DFT results

Task: estimate the r2SCAN+rVV10 result for bis(ethylcyclopentadienyl)ruthenium adsorbed on a full inhibitor layer of 2,2,6,6-tetramethyl-3,5-heptanedione (enol) (bound by Hthd → C11H19O2* + ½ H2; 1.9 per nm²), less one molecule per cell, on bare Ru(0001) (1.57 nm² cell) (remark: the inhibitors move aside, over an unknown barrier).
Answer: shortest distance from the molecule's H to the surface's Ru 1.81 Å, shortest distance from the molecule's Ru to the surface's Ru 2.50 Å, height of the precursor's Ru above the undisturbed layer's top heavy atom -2.8 Å and net Bader charge of the adsorbed molecule -0.18 e

Q: What does r2SCAN meta-GGA give for mode I cleavage on (111) in BaF2 (Fm-3m, No. 225) (fluorite-type structure, cut between atomic planes 1.79 Å apart, with F outermost on both sides) (remark: on a k-mesh that may miss the band edges)?
A: The theoretical band gap (at a rigid opening of 1.4 Å) is 6.80 eV, the theoretical band gap (at a rigid opening of 1.9 Å) is 6.73 eV, the theoretical band gap (at a rigid opening of 2.6 Å) is 6.72 eV and the theoretical band gap (at a rigid opening of 3.6 Å) is 6.80 eV.

Q: What does ωB97M-V//ωB97X-D3(BJ) give for the gas-phase ion-pair formation e⁻ + Ru(CO)(CNMe) → Ru(CO)⁺ + CNMe⁻ (as loosely held pieces) + e⁻ (CNMe: methyl isocyanide) (remark: not checked against measurements; unsure, as CCSD(T) disagrees; a ground state's spin is unsure)?
A: The thermochemical threshold energy at 0 K is 9.13 eV.

Task: estimate the r2SCAN+rVV10 result for a surface Si atom (bonded to H and 2 Si, and to Zn of the adsorbate; 0.1 Å above the adsorbate-free surface's top heavy atom) beside reacted ZnMe2 (split into CH3Zn (on Si) and CH3 (on Si)) on (2×1)-reconstructed Si(100) surface with each dimer atom capped by one H (coverage 0.85 per nm²) (remark: other products may be lower).
Answer: bond length Si-H 1.50 Å, bond length Si-Si 2.36 Å and bond length Si-Zn (to the adsorbate) 2.33 Å

Q: What does HSE06 hybrid DFT give for interstitial C in zinc blende SiGe (an ordered alloy, in the lowest form on its migration path) (remark: not checked against measurements)?
A: The lowest principal value of the elastic dipole (positive if it expands the crystal) (charge 0) is -5.1 eV, the middle principal value of the elastic dipole (positive if it expands the crystal) (charge 0) is 4.9 eV and the highest principal value of the elastic dipole (positive if it expands the crystal) (charge 0) is 15.0 eV.

Q: What does HISS give for an interstitial N2 in amorphous InGaZnO_x (In:Ga:Zn = 2:2:1) (Fermi level at the conduction band minimum, against N2 gas) (remark: a learned potential made the glass; not checked against measurements; without dispersion)?
A: The standard deviation over sites beside voids of the formation energy (charge 0) is 0.56 eV.

Task: estimate the ωB97M-V/SMD//B3LYP-D4 with no outer waters result for aqueous [WO2(C3H2O4)(OH)2]²⁻ (distorted octahedral, singlet, ligand bound by 2 carboxyl O; ligand, in any protonation state: malonate).
Answer: HOMO energy -9.780 eV, LUMO energy (may be a diffuse state) 0.896 eV, continuum solvation energy -790.0 kJ/mol and dipole moment (about the center of mass) 3.25 D

Task: estimate the RPBE//r2SCAN+rVV10 result for the reaction HF(g) → HF(surface, split or whole) on initially pristine α-MoO3(010) with HF adsorbed at 1.5 nm⁻² (1.29 nm² cell) (remark: not checked against measurements; the slab may be too thin).
Answer: mean reaction energy (from zero up to this coverage) -0.01 eV and mean reaction energy (from 0.8 per nm² up to this coverage) -0.15 eV

Task: estimate the PBEsol ΔSCF on r2SCAN+rVV10 geometries result for an O atom (bonded to H and C, and to Ni of the surface) of intact adsorbed EtCOOH on pristine NiSi(010) in the Pnma setting with b as the smallest lattice parameter (coverage 0.89 per nm²) (remark: its lab check passed, but had no case like this; the thin slab distorts; the surface is metastable, as it has a lower form; at best metastable, as a reacted form is lower; a bond of the surface opens).
Answer: core-level O 1s binding energy (from the Fermi level, calibrated to one measured line) 532.42 eV

Task: estimate the ωB97X-D3(BJ) result for the transition state of the gas-phase oxidative addition Ir(acac)(CO)2 + SiH2Cl2 → IrH(SiHCl2)(acac)(CO)2 (singlet path; acac: acetylacetonate).
Answer: magnitude of the imaginary frequency 147 cm-1 and total Hirshfeld charge on the first reactant's atoms 0.13 e

Q: What does CCSD(T)//ωB97X-D3(BJ) give for the OH⁺ + SiCl2 + 2e⁻ fragmentation channel of gas-phase SiCl2(OH) under electron impact (remark: not checked against measurements)?
A: The thermochemical threshold energy at 0 K is 16.47 eV.

Task: estimate the r2SCAN+rVV10 result for a polar o-phase (Pca21) HfO2 (111) layer between two grounded Ir (111) contacts (6 cation planes thick, fcc Ir strained to fit the film, abrupt single-domain model, polarization counted from cubic fluorite) (remark: not checked against measurements).
Answer: out-of-plane electric field in the film (negative if it opposes the polarization) 0.9 MV/cm

Q: What does RPBE give for O at the coincidence interface of Mo(110) with Ti(0001) (one solute atom per 1.05 nm², matched at 15:14 surface cells, rotated by 0.4°, Ti strained by 1.4% and -0.6%) (remark: the same calculation in r2SCAN missed its lab check; an idealized interface, with no sites tried inside the Ti; the partner has distorted; a lower, rearranged form isn't counted; the host has moments that may be an artifact)?
A: The Rice-Wang change in the work of separation per solute atom (negative if embrittling) (solute on the Mo fracture surface) is 0.20 eV.

Task: estimate the RPBE-D3//r2SCAN+rVV10 result for PCl3 adsorbed on bare α-Al2O3(0001) (coverage 0.73 per nm², reacted: split into P (on O) and 3 × Cl (on Al), 3 P-Cl bonds opened) (remark: not checked against measurements; other products may be lower).
Answer: reactive adsorption energy from the gas (negative if exothermic) -4.57 eV

Q: What does r2SCAN-D4//ωB97X-D3(BJ) give for the gas-phase dissociation AlMeCl → AlCl + CH3 (remark: not checked against measurements)?
A: The bond dissociation energy at 0 K is 1.60 eV.

Q: What does DD-RSH-CAM give for interstitial Mg in monoclinic ZrO2 (P21/c, No. 14) (remark: a lower state may be missing; a charge may not be stable; this method missed its lab check on levels)?
A: The zero phonon line (hole capture at charge +1) is 5.42 eV, the relaxation energy (hole capture at charge +1) is 0.98 eV, the mean phonon energy (hole capture at charge +1) is 72 meV, the lower bound on the Huang Rhys factor (hole capture at charge +1) is 13.6, the classical barrier to nonradiative capture (hole capture at charge +1) is 4.99 eV and the emission peak if radiative (hole capture at charge +1) is 4.43 eV.

Task: estimate the HSE06 hybrid DFT result for a pair made of a Ga vacancy and interstitial F in wurtzite GaN (charge +1, spin 3/2, about C3v symmetry, nucleus: Ga with 4 N at 1.94 to 1.98 Å, 4.94 Å from the atom with the most spin) (remark: a state with opposed spins is lower; the ground state is unsure).
Answer: quadrupole coupling eQVzz/h of ⁶⁹Ga 10.4 MHz, field-gradient asymmetry η 0.00, net spin on the atom (in its Voronoi cell) 0.001 electrons and net p spin on the atom (in its PAW sphere) 0.001 electrons

Q: What does r2SCAN+rVV10 give for a free-standing (011) film of 8 cation layers cut from polar orthorhombic (Pca21) HfO2 (polar axis c, at -3% biaxial strain, with 1 × (OH⁻ added on the positive face and H⁺ added on the negative face) per 35 Å² cell) (remark: not checked against measurements; it may have no barrier to the lower form; only metastable)?
A: The change from the bulk in the spacing between cation layers 7 and 8 (counted from the polarization's positive face) is -7.3 %.

Q: What does r2SCAN meta-GGA give for an W atom occupying an Ta site in amorphous Ru50Ta50 (mean over sites) (remark: not checked against measurements; a learned potential made the glass; only 2 sites gave a value)?
A: The substitution energy (against bulk W and bulk Ta) is 0.74 eV.

Task: estimate the scalar-relativistic r2SCAN result for an isolated pair of neutral Fe and Ag atoms (lowest electronic state found, classical scattering by the repulsive part of the potential, by centre-of-mass energy) (remark: not checked against measurements).
Answer: momentum-transfer cross section (at 100 eV) 4.08 Å², momentum-transfer cross section (at 300 eV) 2.52 Å², momentum-transfer cross section (at 1000 eV) 1.39 Å² and momentum-transfer cross section (at 3000 eV) 0.755 Å²

Task: estimate the r2SCAN molecular dynamics result for one impact of a neutral 4 eV Xe atom on clean Pt(111) surface (incident at 45° from the normal, on a line that passes 1.31 Å from Pt at the top and 1.61 Å from Pt at the top, slab at 0 K, depths below the host's highest atom, negative above it) (remark: one trajectory, not a mean).
Answer: gain in potential energy (at 161 fs) 1.50 eV, gain in potential energy (at 173 fs) 1.45 eV, gain in potential energy (at 245 fs) 0.89 eV, gain in potential energy (at 305 fs) 0.74 eV, gain in potential energy (at 335 fs) 0.54 eV and gain in potential energy (at 407 fs) 0.44 eV

Q: What does DD-PBE0 on HSE06 geometries give for a vacancy of Zr in ZrSiO4 (I41/amd) (charge -3, spin 1/2, about Cs symmetry, nucleus: O with 1 Si at 1.61 Å and 2 Zr at 2.15 to 2.30 Å, 2.73 Å from the atom with the most spin, mean of 2 alike) (remark: this charge is never the stable one; the state is in doubt)?
A: The isotropic ¹⁷O hyperfine coupling a is -1.22 MHz, the axial ¹⁷O hyperfine coupling b (A∥ = a + 2b) is -4.26 MHz, the quadrupole coupling eQVzz/h of ¹⁷O is -2.80 MHz and the net spin on the atom (in its Voronoi cell) is 0.021 electrons.

Q: What does r2SCAN meta-GGA give for an O atom (bonded to 1 In, 1 Ga and 2 Zn at 1.89 to 2.15 Å) in amorphous In-Ga-Zn oxide (In:Ga:Zn = 1:2:1) (defect-free, quenched sample 2) (remark: such values missed their lab check; a learned potential made the glass)?
A: The quadrupole coupling C_Q of ¹⁷O is -3.21 MHz and the field-gradient asymmetry η is 0.09.

Q: What does r2SCAN meta-GGA give for an O atom (bonded to 2 In and 2 Zn; 2.78 Å from the defect) at an O vacancy (charge 0; the missing O was bonded to 4 In; nearest metals In at 1.5 Å, In at 2.1 Å, In at 2.2 Å, In at 2.6 Å and Zn at 3.7 Å) in a-InGaZnO (In:Ga:Zn = 5:1:6) (remark: not checked against measurements; a learned potential made the glass; with the core hole its sign may differ)?
A: The initial-state O 1s binding-energy shift (relative to its element's mean in the defect-free film) is 0.57 eV and the initial-state O 1s binding-energy shift (relative to the same atom without the defect) is 0.47 eV.

Task: estimate the ωB97M-V//ωB97X-D3(BJ) result for the reaction SiCl(NCO)(g) + e⁻ → Si(NCO)⁺(g) + Cl(g) + 2e⁻ (remark: not checked against measurements).
Answer: thermochemical threshold energy at 0 K 11.25 eV

Task: estimate the HSE06 hybrid DFT result for a Si-on-As substitution in zinc blende GaAs (remark: not checked against measurements).
Answer: highest stable charge 0.00 e and lowest stable charge -1 e

Task: estimate the rev-vdW-DF2 result for an ordered monolayer of the phosphonic acid C4H11O3P (R-PO(OH)2 → RPO3H* + ½ H2, R = butyl) on bare Au(111) surface (3.92 molecules per nm², 2 per cell) (remark: not checked against measurements; without the herringbone reconstruction).
Answer: reaction energy per molecule (from the uncoated surface and the gas, negative if favourable) -0.66 eV, reaction energy per area (from the uncoated surface and the gas, negative if favourable) -2.6 eV/nm² and work function of the uncoated surface 5.49 eV

Task: estimate the r2SCAN + T-matrix and Boltzmann transport result for a C-on-Si substitution in beta-Si3N4 (P63/m, No. 176) (charge -2, C relaxed off the site, no free-carrier scattering, 1e20 defects/cm³, averaged over directions) (remark: this method missed its lab check on dopants that give free carriers; the defect's scattering is probably a little low; this method makes the pure crystal's conductivity far too high).
Answer: lattice thermal conductivity at 200 K 174 W/(m K), lattice thermal conductivity at 400 K 85.8 W/(m K) and lattice thermal conductivity at 600 K 58.5 W/(m K)

Task: estimate the harmonic transition-state theory on optB88-vdW//rev-vdW-DF2 result for the reaction Sc(cyclo[CCHCHCHCH])* → Sc* + cyclo[CCHCHCHCH]* on Al/Sc-terminated Al3Sc(111) precovered with 13.8 Al per nm² (1.16 nm² cell) (remark: the same calculation in rev-vdW-DF2 missed its lab check on clean surfaces' barriers; DFT didn't follow the whole path).
Answer: log10 of the backward rate constant in s⁻¹ (300 °C, per site at unit coverages) 8.8

Task: estimate the r2SCAN meta-GGA result for interstitial N in beta-MoSi2 (remark: may be far off, from a poor partition).
Answer: Bader charge of the N atom (defect charge -1) -2.35 e

Q: What does DD-PBE0 on HSE06 geometries give for a Ga-on-Hf substitution in HfZrO4 (Pc, No. 7) (polar orthorhombic phase, Hf and Zr in alternate (001) planes, charge -2, spin 1/2, about C1 symmetry, nucleus: Hf with 7 O at 2.01 to 2.28 Å, 3.57 Å from the atom with the most spin) (remark: this charge is never the stable one; the isotropic part lacks core polarization)?
A: The isotropic ¹⁷⁷Hf hyperfine coupling a is 2.36 MHz and the axial ¹⁷⁷Hf hyperfine coupling b (A∥ = a + 2b) is 0.70 MHz.

Q: What does r2SCAN on HSE06 geometries give for a N-on-O substitution in HfSiO4 (I41/amd, No. 141) (charge +3, spin 1, about C1 symmetry, nucleus: O with 1 Si at 1.63 Å and 2 Hf at 2.10 to 2.26 Å, 2.88 Å from the atom with the most spin) (remark: this charge is never the stable one; a lower, rearranged state exists; in a test radical the isotropic part was over 25% off the all-electron value)?
A: The isotropic ¹⁷O hyperfine coupling a is -1.98 MHz and the axial ¹⁷O hyperfine coupling b (A∥ = a + 2b) is -1.21 MHz.